Computed values

Task: estimate the HSE06 result for Pb₂K₄P₂BrCl (Immm, #71) (remark: doubtful: it includes the strain energy of another functional's geometry).
Answer: energy of mixing from K2PbPCl and K2PbPBr in the Cmmm structure -2.548 meV/atom